Calculated properties

r2SCAN+rVV10//rev-vdW-DF2 run on reaction Hhfac* → hfac* + H* on Ir(211), Hhfac: hexafluoroacetylacetone (enol), hfac: hexafluoroacetylacetonate (remark: not checked against measurements) finished: energy of reaction with all species adsorbed separately = -0.41 eV
PBEsol + non-self-consistent spin-orbit coupling on rescaled r2SCAN geometries run on tetragonal tantalum phosphide (TaP) (I4₁md), freestanding 1.74-nm-thick (112)-oriented thin film, asymmetric slab of 16 atomic layers, Ta-terminated top surface, T = 300 K, transport along [111̄] (remark: not checked against measurements; functionals differ widely on its moments) finished: ballistic conductance per unit width for a Fermi level shift of -0.2 eV = 3.14 G₀/nm, ballistic conductance per unit width for a Fermi level shift of -0.1 eV = 3.56 G₀/nm, ballistic conductance per unit width for a Fermi level shift of +0.1 eV = 3.06 G₀/nm, ballistic conductance per unit width for a Fermi level shift of +0.2 eV = 3.30 G₀/nm
r2SCAN + T-matrix and Boltzmann transport run on 4H-SiC (P63mc), Mn on C's site, 4H polytype, quasi-cubic (k) C site, charge +2, 3 unpaired electrons, Mn relaxed off the site, like an interstitial beside a vacancy, no free-carrier scattering, 1e20 defects/cm³, averaged over directions (remark: this method missed its lab check on dopants that give free carriers; the defect's scattering is probably a little low; leaves out scattering by the defect's spin or reorientation) finished: lattice thermal conductivity κL at 300 K including only the force-constant perturbation of the defect = 169 W m-1 K-1
r2SCAN with a full core hole run on amorphous In-Ga-Zn-O (In:Ga:Zn = 2:1:1), O atom (neighbours Zn at 1.93 Å (which has 4 O), Zn at 1.95 Å (4 O), In at 2.14 Å (6 O), Ga at 2.16 Å (5 O); 3.12 Å from the defect) at an O vacancy (charge 0; the missing O was bonded to 1 Ga and 2 Zn; nearest metals Ga at 1.6 Å, Zn at 1.6 Å, Zn at 2.8 Å, Zn at 3.0 Å and Zn at 3.3 Å) (remark: such values missed their lab check; a learned potential made the glass) finished: change in oxygen K-edge X-ray absorption onset energy from that of the same atom without the defect = 0.25 eV, ΔE_centroid (O K-edge XAS, relative to the same atom without the defect) = 0.23 eV
r2SCAN + harmonic transition-state theory run on a Ge dangling bond (backed by three Si) near the interface of SiO2 on relaxed Si0.75Ge0.25(001), 0.5 Å into the Si0.75Ge0.25 from interface 2, total charge 0, reaction: Ge• + H2 → Ge-H + H (remark: one path at one site in one model; a doubtful saddle; no saddle lies above both ends; only H's modes are counted; no tunnelling; the same calculation in HSE06 missed its lab check) finished: H/D KIE for the forward step at 125 °C = 4.1, H/D KIE for the forward step at 400 °C = 2.7
B2GP-PLYP-D3(BJ)//ωB97X-D3(BJ) run on the gas-phase dissociative electron attachment e⁻ + SnMe(NMe2)2 → SnMe(NMe2)⁻ + NMe2 (remark: not checked against measurements) finished: thermochemical threshold at 0 K = 0.63 eV
RPBE run on interstitial H at the coincidence interface of Al-terminated θ-CuAl2(001) with Ti(0001), 1.08 nm² of interface per solute atom, supercell with 3:15 surface cells, rotation angle 15°, in-plane strains in Ti of 0.1% and -3.6% (remark: the same calculation in r2SCAN missed its lab check; an idealized interface, with no sites tried inside the Ti; the partner has distorted; the interface was relaxed in a higher electronic state; the conductor would break within itself first) finished: Rice-Wang ΔW_sep per solute, solute retained on the cleaved CuAl₂ surface (< 0 embrittling) = 0.39 eV
HSE06 on r2SCAN geometries run on reduced-density amorphous InGaZnO₄ (ρ = 5.53 g cm⁻³), O atom (bonded to 1 In, 1 Ga and 1 Zn at 1.83 to 2.16 Å), quenched, defect-free, sample ID 7 (remark: such values missed their lab check; a learned potential made the glass) finished: oxygen-17 quadrupolar coupling C_Q = 4.16 MHz
ωB97M-V//ωB97X-D3(BJ) run on H⁺ fragment ion production via e⁻ + GeH₂Cl → GeHCl + H⁺ + 2e⁻ in the gas phase (remark: not checked against measurements) finished: thermochemical threshold at 0 K = 15.30 eV
r2SCAN+rVV10 run on Co adatom on a free-standing 1T-PtSe₂ monolayer containing a single top-layer Se vacancy, at the site where it settles coming from above, 47 atoms per repeat unit of the sheet finished: highest occupied molecular orbital (HOMO) energy with respect to the vacuum on the atom's side of the sheet = -5.60 eV, lowest unoccupied eigenvalue aligned to the electrostatic vacuum potential on the atom's side = -4.47 eV
optB88-vdW//r2SCAN+rVV10 run on a-SiO₂ slab with 4.1 surface OH per nm², reaction O-H* + HfCpCl3 → O-HfCl3* + CpH (HfCpCl3 = trichloro(cyclopentadienyl)hafnium) at a full inhibitor layer of bis(dimethylamino)dimethylsilane (bound by SiMe2(NMe2)2 + H* → SiC4H12N* + C2H7N; 2.1 per nm²), 1.45 nm² supercell (remark: not checked against measurements; one patch of a glass that a learned potential made; the separated products may be too high; the slab has a lower form) finished: ΔEr for non-interacting reactants going to non-interacting products = 0.37 eV
r²SCAN run on cubic ruthenium aluminide (RuAl) (Pm3̄m), freestanding 0.75-nm-thick (100)-oriented thin film, 5 atomic layers, Al-terminated on both sides, ordered F adlayer of 5.6 atoms/nm² on the top surface finished: DOS(EF) normalised by the number of atoms in the conductor = 0.365 states/(eV atom)
r2SCAN+rVV10//rev-vdW-DF2 run on the reaction CH2CO* + O* → CHCO* + OH* on Mo(110) (remark: the same calculation in rev-vdW-DF2 missed its lab check) finished: barrier height from the separately adsorbed reactants = 1.52 eV
binary-encounter-Bethe (BEB) theory on Hartree-Fock orbitals with an ωB97M-V threshold run on gaseous GeFCl3, name: trichlorofluorogermane (remark: not checked against measurements) finished: total electron-impact ionization cross section Q_ion(200 eV) = 9.24 Å², total electron-impact ionization cross section Q_ion(500 eV) = 5.46 Å², total electron-impact ionization cross section Q_ion(1000 eV) = 3.32 Å²
r2SCAN+rVV10 run on a shorted capacitor of wurtzite GaN (0001) between Rh(111) electrodes, 8 cation planes thick, fcc Rh strained to fit the film, abrupt single-domain model (remark: the same calculation in HSE06 missed its lab check; in GaN, electron barriers came out too high and hole barriers too low) finished: n-type Schottky barrier with polarisation pointing away from the interface = 1.27 eV, electron barrier Φe at the interface with positive bound polarization charge = 1.43 eV, hole Schottky barrier height with polarization pointing away from the interface = 1.05 eV, EF − EV at the interface that the polarisation points towards = 0.88 eV
RPBE run on B2 RhAl (Pm-3m) finished: lattice parameter a = 3.0201 Å; vs experimental value: a = 2.981 Å (B2)
B3LYP-D4/C-PCM run on second activated complex formed as H₃PO₄ splits the silicon–oxygen bond of SiF₃-OSi(OSiH₃)₃ (a cluster mimicking SiO₂) in aqueous solution, 3 further explicit waters, etchant at 1 mol/L, associative path; at this point: H transfer finished: length of the Si–O bond to the leaving group = 1.843 Å, imaginary frequency magnitude = 494 cm⁻¹
B3LYP-D4/C-PCM run on first transition state in the aqueous cleavage of the Si-H bond of Si(OH)2F-H by water, 3 further explicit waters, in pure water, associative path; at this point: Si-O forms and 2 H transfers finished: length of the Si–H bond to the leaving group = 1.483 Å, imaginary frequency magnitude = 669 cm⁻¹, Si···O distance for the bond being formed = 1.817 Å, angle between the forming bond and the leaving-group bond = 91 deg
LC-ωPBE-D3(BJ)/SMD//B3LYP-D4 run on aqueous cleavage of the Ge-O bond of GeH2(GeH3)-OH (a cluster model of germanium) by F⁻, 3 extra explicit H2O, [etchant] = 1 M, associative alternative to the lowest pathway found (remark: this method missed its lab check; rough, as a constrained structure stands in for a saddle) finished: ΔG‡(25 °C, largest rise from reactants or any earlier minimum) = 89.0 kJ mol⁻¹
HSE06 at r2SCAN's lattice run on zinc-blende SiGe (F-43m), Sn on Ge's site next to interstitial H, an ordered alloy, charge -1, C3v symmetry, local vibrational mode: the highest of 4, mainly a stretch of Si-H (remark: the cell may be too small; rough, as the stretch pulls hard on its neighbours) finished: vibrational wavenumber in the harmonic approximation using a cell with 64 sites and a single k point = 1496 cm⁻¹
r2SCAN-D4//ωB97X-D3(BJ) run on gas-phase dissociative ionization e⁻ + MoMe(CO)2 → MoMe(CO) + CO⁺ + 2 e⁻ (remark: not checked against measurements) finished: thermochemical threshold at 0 K = 15.90 eV
transition-state theory with Eckart tunneling on CCSD(T)//ωB97X-D3(BJ) (ωB97X-V for some structures) run on homogeneous gas reaction WOF₄ + NH₃ → W(NH₂)(OH)F₄ (addition route) (remark: not checked against measurements; may be far slower at low pressure; its basis overbinds saddles with such heavy atoms, so the barrier is probably too low) finished: base-10 logarithm of the limiting high-pressure rate constant k∞ in cm³ molecule⁻¹ s⁻¹ at 100 °C = -29.7, base-10 logarithm of the limiting high-pressure rate constant k∞ in cm³ molecule⁻¹ s⁻¹ at 200 °C = -26.2, base-10 logarithm of the limiting high-pressure rate constant k∞ in cm³ molecule⁻¹ s⁻¹ at 300 °C = -23.9, base-10 logarithm of the limiting high-pressure rate constant k∞ in cm³ molecule⁻¹ s⁻¹ at 400 °C = -22.2
a collision-limit estimate on ωB97M-V//PBE0-D3(BJ) run on gas-phase reaction Mg(OMe)2 → Mg(OMe) + OMe (remark: not checked against measurements) finished: log10 of an upper bound on the high-pressure rate constant in s⁻¹ at 200 °C = -25.1, log10 of an upper bound on the high-pressure rate constant in s⁻¹ at 300 °C = -17.5, log10 of an upper bound on the high-pressure rate constant in s⁻¹ at 400 °C = -12.2
rev-vdW-DF2 run on reaction Ru(C2H5)Cp(CO)2* → Ru(C2H5)Cp(CO)* + CO* on Ru(10-11) (remark: the saddle is mainly another motion than the bond's breaking) finished: transition-state Ru–C bond length for the bond being broken = 2.17 Å, imaginary frequency of the transition state (magnitude, rigid slab) = 26 cm⁻¹, net Bader charge on the adsorbate in the activated complex = -0.86 e, ZPE(TS) − ZPE(reactant state) = -0.01 eV